DFT results

YScO$_{2}$(O$_{2}$) [Cm], temperature: 300 K by r²SCAN -> frequency below which heat is carried (50%) 95 cm-1, frequency below which heat is carried (90%) 217 cm-1
GePS [Pnna], temperature: 300 K by r²SCAN+rVV10 -> frequency below which heat is carried (50%) 54 cm-1, frequency below which heat is carried (90%) 121 cm-1
hexagonal Gd$_{2}$O$_{2}$S [P$\bar{3}$m1], temperature: 600 K by r²SCAN -> frequency below which heat is carried (50%) 67 cm-1, frequency below which heat is carried (90%) 145 cm-1
BeGeAsP [I2$_{1}$2$_{1}$2$_{1}$], temperature: 600 K by r²SCAN -> frequency below which heat is carried (50%) 68 cm-1, frequency below which heat is carried (90%) 111 cm-1
BaSr3S4 [Cmmm], at 600 K by r²SCAN+rVV10 -> frequency below which heat is carried (50%) 45 cm-1, frequency below which heat is carried (90%) 126 cm-1
UFeBa$_{3}$S$_{6}$ [R-3c], at 300 K by r²SCAN+rVV10 -> frequency below which heat is carried (50%) 34 cm-1, frequency below which heat is carried (90%) 105 cm-1
ordered BaHf$_{0.5}$Zr$_{0.5}$O$_{3}$ [Fm$\bar{3}$m], temperature: 600 K by r²SCAN -> frequency below which heat is carried (50%) 125 cm-1, frequency below which heat is carried (90%) 310 cm-1
Th$_{2}$O(PO$_{4}$)$_{2}$ [Cmce], temperature: 300 K by r²SCAN -> frequency below which heat is carried (50%) 46 cm-1, frequency below which heat is carried (90%) 166 cm-1
SrCa$_{2}$F$_{6}$ [I4/mmm], temperature: 600 K by r²SCAN -> frequency below which heat is carried (50%) 85 cm-1, frequency below which heat is carried (90%) 246 cm-1
ordered Mg$_{0.25}$Cd$_{0.75}$Te [P$\bar{4}$3m], temperature: 300 K by r²SCAN+rVV10 -> frequency below which heat is carried (50%) 22 cm-1, frequency below which heat is carried (90%) 54 cm-1
BaMoSbO$_{6}$ [P312], temperature: 600 K by r²SCAN+U -> frequency below which heat is carried (50%) 54 cm-1, frequency below which heat is carried (90%) 266 cm-1
monoclinic wolframite-type CuWO$_{4}$, temperature: 600 K by r²SCAN -> frequency below which heat is carried (50%) 73 cm-1, frequency below which heat is carried (90%) 368 cm-1
SnTeSe$_{4}$ [P2/m], temperature: 600 K by r²SCAN+rVV10 -> frequency below which heat is carried (50%) 35 cm-1, frequency below which heat is carried (90%) 100 cm-1
CeTi$_{2}$O$_{6}$ [C2/c], temperature: 300 K by r²SCAN -> frequency below which heat is carried (50%) 61 cm-1, frequency below which heat is carried (90%) 280 cm-1
orthorhombic perovskite SmRhO$_{3}$, temperature: 300 K by r²SCAN -> frequency below which heat is carried (50%) 69 cm-1, frequency below which heat is carried (90%) 212 cm-1
orthorhombic-I HfO2 [Pbca], at 600 K by r²SCAN -> frequency below which heat is carried (50%) 71 cm-1, frequency below which heat is carried (90%) 219 cm-1
VSe$_{4}$ [C2/c], temperature: 300 K by r²SCAN+rVV10 -> frequency below which heat is carried (50%) 34 cm-1, frequency below which heat is carried (90%) 78 cm-1
2H-AuAlO2 [P63/mmc], at 600 K by r²SCAN -> frequency below which heat is carried (50%) 113 cm-1, frequency below which heat is carried (90%) 386 cm-1
Sr2FeRhO6 [R-3], at 300 K by r²SCAN+U -> frequency below which heat is carried (50%) 113 cm-1, frequency below which heat is carried (90%) 354 cm-1
ZnCo$_{3}$F$_{8}$ [C222], temperature: 300 K by r²SCAN+U -> frequency below which heat is carried (50%) 54 cm-1, frequency below which heat is carried (90%) 152 cm-1
BiInIrO$_{6}$ [P$\bar{3}$1c], temperature: 600 K by r²SCAN -> frequency below which heat is carried (50%) 49 cm-1, frequency below which heat is carried (90%) 396 cm-1
monoclinic As$_{2}$Se$_{3}$, temperature: 600 K by r²SCAN+rVV10 -> frequency below which heat is carried (50%) 36 cm-1, frequency below which heat is carried (90%) 85 cm-1
Ti2Ni2GaBi [I-42d], at 300 K by r²SCAN -> frequency below which heat is carried (50%) 54 cm-1, frequency below which heat is carried (90%) 99 cm-1
tetragonal YPO$_{4}$, temperature: 600 K by r²SCAN -> frequency below which heat is carried (50%) 93 cm-1, frequency below which heat is carried (90%) 236 cm-1